Within r²SCAN+rVV10, Fm-3m LiI(100) on Pnma SrCaGe(100) is found to have a work of separation of 0.469 J/m², a shortest distance across of 2.54 Å and an interface dipole of 0.530 eV.
Within r²SCAN+rVV10, Pm-3m Mg3NF3(100) covered by Fm-3m CaSe(100) is found to have a work of separation of 0.995 J/m², a shortest distance across of 2.56 Å and an interface dipole of 0.243 eV.
the TiAl/BAs(001) metal-semiconductor junction was studied in r²SCAN with HSE06 band edges (remark: this method failed a lab check: a barrier's change between two contacts on one III–V crystal; this method failed a lab check: a barrier's change between two nitrides or other such compounds on Si or Ge), where its electron barrier equals 1.12 eV and its hole barrier equals 0.642 eV.
Within r²SCAN+rVV10 with HSE06 band edges, R-3m CuAlO2(01-12) on Pbam PbZrO3(001) is found to have a valence offset (film less substrate) of 1.47 eV and a conduction offset (film less substrate) of 1.44 eV.
Within r²SCAN+rVV10, Mo(110) on NbN(001) (rock salt structure) is found to have a work of separation of 3.30 J/m², a work of adhesion (at most twice the metal's surface energy) of 3.30 J/m², a contact angle of 91.3 degrees and a spacing of 2.07 Å.
Sc5Hf6B10C6 in P-3m1 was studied in r²SCAN+rVV10, where its bulk modulus equals 214 GPa.
P63/mmc WS2(0001) on P63/mmc GaS(0001) was studied in r²SCAN+rVV10 with HSE06 band edges, where its valence offset (film less substrate) equals 0.765 eV and its conduction offset (film less substrate) equals -0.00910 eV.
Tl2Cu2ZrTiTe6 in C2/m was studied in DFT (r2SCAN) (remark: the magnetic order is undecided), where its largest atomic moment equals 0.22 μB, its magnetisation equals 0.00 T, its size of the spin polarisation at Fermi level equals 0.00 % and its lead of parallel spins over the best other order equals -2 meV per magnetic atom.
Within r²SCAN with HSE06 band edges, a-ZrO2 covered by AuLa (remark: a learned potential made the glass; doubtful) is found to have a hole barrier of 4.28 eV.
Within DFT (r2SCAN), RaNdFe2O5 in P4/mmm is found to have a bulk modulus of 145 GPa.
P-3m1 MgI2(0001) covered by P42/mnm MoO2(100), lattice match 2 was studied in r²SCAN+rVV10, where its shortest distance across equals 3.27 Å and its interface dipole equals 0.676 eV.
Pnma CaTiO3(100) on F-43m BeSe(110) was studied in r²SCAN+rVV10 with HSE06 band edges, where its valence offset (film less substrate) equals -3.29 eV and its conduction offset (film less substrate) equals -2.70 eV.